Simulation summary

[HSE06] tetragonal FeNi₅ (#123), (101) surface, film thickness 11.9 Å (remark: doubtful: the cells may be in different spin or electronic states, so their differences needn't come from the stated change): mean density of states in a window of roughly ±0.2 eV centred on E_F = 0.322 states/eV per atom, spin polarization around the Fermi energy = -30.85 %
[r2SCAN+rVV10] Ir6Al2B (Fm-3m), (111) surface, 4.5 Å film: mean density of states in a window of roughly ±0.2 eV centred on E_F = 0.860 states/eV per atom
[r2SCAN] monoclinic Sc₃In₂Se₆ (#12), (010) surface, film thickness 5.8 Å: mean density of states in a window of roughly ±0.2 eV centred on E_F = 0.763 states/eV per atom
[HSE06] cubic Ti₂WAl (#225), (110) surface, film thickness 8.9 Å: mean density of states in a window of roughly ±0.2 eV centred on E_F = 0.674 states/eV per atom
[r2SCAN+rVV10] orthorhombic WCr (#74): mean density of states in a window of roughly ±0.2 eV centred on E_F = 0.529 states/eV per atom, Fermi-surface average of v_F = 5.707 10⁵ m/s
[vdW-DF2] tetragonal Ca₄Mg (#114), (110) surface, film thickness 19.9 Å: mean density of states in a window of roughly ±0.2 eV centred on E_F = 1.247 states/eV per atom
[PBEsol] ScNiSn, (100) film, about 10 Å thick, with Si for the outermost Sn: mean density of states in a window of roughly ±0.2 eV centred on E_F = 0.578 states/eV per atom
[MS0] tetragonal LaRh₂B₂N (#139), (100) surface, film thickness 7.7 Å (remark: doubtful): mean density of states in a window of roughly ±0.2 eV centred on E_F = 0.313 states/eV per atom
[HSE06] tetragonal Ta₂AuAl (#139), (100) surface, film thickness 5.8 Å: mean density of states in a window of roughly ±0.2 eV centred on E_F = 0.598 states/eV per atom
[r2SCAN] Ga6Sn (P4/nbm), (101) surface, 7.1 Å film: mean density of states in a window of roughly ±0.2 eV centred on E_F = 0.344 states/eV per atom
[r2SCAN] GaAl5 (P-3m1), (10-10) surface, 4.9 Å film: mean density of states in a window of roughly ±0.2 eV centred on E_F = 0.472 states/eV per atom
[r2SCAN] monoclinic LaPtGe₃ (#10), (100) surface, film thickness 8.5 Å: mean density of states in a window of roughly ±0.2 eV centred on E_F = 0.435 states/eV per atom
[r2SCAN] Sc2PdGa3 (P63/mmc), (10-10) surface, 9.1 Å film: mean density of states in a window of roughly ±0.2 eV centred on E_F = 0.661 states/eV per atom
[PBEsol] trigonal Ba₂Rh (#164), (112̄0) surface, film thickness 4.4 Å: mean density of states in a window of roughly ±0.2 eV centred on E_F = 1.003 states/eV per atom
[PBEsol] trigonal SrAu₂AgAl₂ (#164), (101̄0) surface, film thickness 11.5 Å: mean density of states in a window of roughly ±0.2 eV centred on E_F = 0.541 states/eV per atom
[PBEsol] Ti2Pt2Pd (P4/mbm), (100) surface, 3.6 Å film: mean density of states in a window of roughly ±0.2 eV centred on E_F = 1.520 states/eV per atom
[PBEsol] HfCu2 (P6/mmm), (11-20) surface, 6.3 Å film: mean density of states in a window of roughly ±0.2 eV centred on E_F = 1.038 states/eV per atom
[r2SCAN+SOC] tetragonal WRh₂ (#141), (101) surface, film thickness 7.6 Å: mean density of states in a window of roughly ±0.2 eV centred on E_F = 0.818 states/eV per atom
[HSE06] tetragonal Sc₅PtAu₄ (#123), (101) surface, film thickness 6.6 Å: mean density of states in a window of roughly ±0.2 eV centred on E_F = 0.473 states/eV per atom
[HSE06] Ca2AgIn (Fm-3m), (110) surface, 7.9 Å film: mean density of states in a window of roughly ±0.2 eV centred on E_F = 0.547 states/eV per atom
[r2SCAN] tetragonal RuIr₂Co (#139), (100) surface, film thickness 3.7 Å: mean density of states in a window of roughly ±0.2 eV centred on E_F = 0.955 states/eV per atom, spin polarization around the Fermi energy = -5.54 %, highest spin moment of any atom = 1.966 Bohr magnetons
[r2SCAN] tetragonal ordered W₀.₇₅Mo₀.₂₅ (#129), (100) surface, film thickness 7.9 Å (remark: doubtful: the cells may differ in a second way, such as a distortion that only some of them made, so their differences needn't come from the stated change): mean density of states in a window of roughly ±0.2 eV centred on E_F = 0.864 states/eV per atom
[optB88-vdW] RhPd (P3m1), (11-20) surface, 5.4 Å film: mean density of states in a window of roughly ±0.2 eV centred on E_F = 1.823 states/eV per atom
[HSE06] Bi2InSbTe6 (Imm2), (010) surface, 9.5 Å film: mean density of states in a window of roughly ±0.2 eV centred on E_F = 0.469 states/eV per atom
[r2SCAN+SOC] tetragonal ScZrN₂ (#123), (110) surface, film thickness 6.8 Å: mean density of states in a window of roughly ±0.2 eV centred on E_F = 0.204 states/eV per atom
[HSE06] MnP-type IrSi, (110) surface, film thickness 5.6 Å: mean density of states in a window of roughly ±0.2 eV centred on E_F = 0.415 states/eV per atom
[PBEsol] MgZrZn₂, film, in (110) orientation,, with a thickness of about 12 Å: mean density of states in a window of roughly ±0.2 eV centred on E_F = 0.552 states/eV per atom
[r2SCAN] tetragonal V₂RhGa (#139), (100) surface, film thickness 10.3 Å: mean density of states in a window of roughly ±0.2 eV centred on E_F = 0.900 states/eV per atom
[PBEsol] Pd4Cu3Ga2 (P-3m1), (10-10) surface, 7.2 Å film: mean density of states in a window of roughly ±0.2 eV centred on E_F = 0.375 states/eV per atom
[HSE06] trigonal HfTi₂MoN₄ (#164): mean density of states in a window of roughly ±0.2 eV centred on E_F = 0.282 states/eV per atom
[PBEsol] tetragonal LaZrSi (#129), (100) surface, film thickness 10.6 Å: mean density of states in a window of roughly ±0.2 eV centred on E_F = 1.072 states/eV per atom
[HSE06] Zr4TaN4 (I4/m), (001) surface, 9.2 Å film: mean density of states in a window of roughly ±0.2 eV centred on E_F = 0.239 states/eV per atom